DFT results

MnBaS2 (space group Pnma, No. 62) was studied in r²SCAN, where its shear modulus μ equals 23 GPa and its Young's modulus (Y) equals 59 GPa.

Within learned potential, on a structure that it relaxed and DFT didn't, AlCuFe(103) surface (space group P4/nmm, No. 129) (slab: large) is found to have a MLIP adsorption energy of O (MLIP-relaxed structure, no DFT relaxation) of -0.987 eV.

Cs2GeO2 (space group P-1, No. 2) was studied in r²SCAN+rVV10, where its density equals 4.88 g cm⁻³, its decomposition energy ΔEd (compound minus competing phases) equals 61 meV/atom and its atomization energy per atom equals 3.85 eV atom⁻¹.

Within r²SCAN, IrMnNdSi2 (space group P4/nmm, No. 129) (remark: 4f moments left out) is found to have a magnetic moment of 0.00 μB/atom.

Pd8Fe(211) surface (space group I4/mmm, No. 139) was studied in r²SCAN, where its surface energy γ equals 1.79 J/m^2.

Al4Au3Ho2Si2 (space group Cmmm, No. 65) was studied in r²SCAN (remark: 4f levels left out), where its calculated electronic band gap equals 0.00 eV.

Sc3As2Se(103) surface (space group Immm, No. 71) was studied in r²SCAN+rVV10, where its work function equals 3.47 eV.

Al4SrNa2Si4O16(100) surface (space group Iba2, No. 45) was studied in r²SCAN, where its surface energy γ equals 1.21 J/m^2.

Within r²SCAN, AlMn8NbHf2(0001) surface (space group P3m1, No. 156) is found to have a r2SCAN-calculated hydrogen adsorption energy ΔE_H of -0.90 eV, a r2SCAN-calculated sulfur adsorption energy ΔE_S of -2.87 eV and an E_ads(H) − E_ads(S) (r2SCAN) of 1.98 eV.

Within r²SCAN, the (110) surface of GdHg (space group Pm-3m) (remark: on (110), with the saddle 1.04 eV below the gas) is found to have a dissociative adsorption barrier of gas-phase CO2 (r2SCAN) of 0.00 eV.

Within r²SCAN+rVV10, Ag7Sn3 (space group P21/m) is found to have an average surface energy of the equilibrium crystal shape of 0.876 J/m^2, a dominant facet family's share of the equilibrium crystal shape (ECS) area of 21 %, an ECS flatness of 1, an elongation of the crystal's equilibrium form of 1.06, a sphericity (Wulff construction) of 0.94 and a nanoparticle formation energy (size 5 nm) of 0.165 eV atom⁻¹.

Within r²SCAN, AlNi2Ge3 (space group C2221, No. 20) is found to have a heat of formation of -0.26 eV atom⁻¹.

Within r²SCAN+rVV10, OsPS (space group P21/c) is found to have a heat of formation of -0.58 eV atom⁻¹.

Within HSE06 with spin-orbit coupling where it matters, averaged at 300 K, over all directions, InZn2AgTe4 (space group I-4, No. 82) (carriers: holes) is found to have an avg. mh* at the HSE06 level of 0.46 m₀.

Within the study of a defect (r²SCAN, against HSE06's band edges), copper in an interstitial position (Cu_i) in Ta2MgN4 (space group Cmcm, No. 63) is found to have a defect formation energy (DFE) with EF at the center of the band gap, under defect-favoring growth conditions of 1.66 eV and an interstitial formation energy at mid-gap (elemental reference) of 1.66 eV.

WScSi (space group Pnma, No. 62) was studied in r²SCAN, where its shear modulus μ equals 101 GPa and its Young's modulus (Y) equals 251 GPa.

Boron in an interstitial position (B_i) in GaTi4N2 (space group Cmcm, No. 63) was studied in r²SCAN, where its binding energy (BE) of one additional B atom equals -2.29 eV, its relaxation volume of one B interstitial equals 8.9 Å³ and its change in the cell's net magnetic moment due to a single boron interstitial equals 0.00 μB.

MgSc2 (space group Cmcm, No. 63) was studied in r²SCAN+rVV10, where its shear modulus μ equals 26 GPa and its Young's modulus (Y) equals 68 GPa.

gold(III) bromide (AuBr3) (space group P21/c, No. 14) was studied in r²SCAN+rVV10, where its bulk modulus B equals 15 GPa.

Sc2Si3O9 (space group P63/mcm) was studied in r²SCAN, where its density equals 3.15 g cm⁻³, its decomposition energy ΔEd (compound minus competing phases) equals 127 meV/atom and its atomization energy per atom equals 6.63 eV atom⁻¹.

Within r²SCAN+U, MnFeGaO4 (space group Imma) is found to have a largest atomic magnetic moment of 4.14 μB and an energy by which FM order is favored over the best competing order of -49 meV per magnetic atom.

SnPb4Te5(10-110) surface (space group R-3m, No. 166) was studied in the study of adsorption in HSE06 (starting from r²SCAN+rVV10's structures), where its O adsorption energy (HSE06) equals 2.06 eV.

Within learned potential, on a structure that it relaxed and DFT didn't, the (210) surface of MnNiSi (space group Pnma) (slab: large) is found to have a MLIP adsorption energy of H (MLIP-relaxed structure, no DFT relaxation) of -0.65 eV, a CH3 adsorption energy from a machine learning potential (structure relaxed with that potential, not DFT) of 0.31 eV and an E_ads(H) − E_ads(CH3) (ML potential energies and geometry, not DFT-relaxed) of -0.96 eV.

Within r²SCAN, SnRh3Mg2(151) surface (space group Cmmm, No. 65) is found to have a work function of 4.31 eV.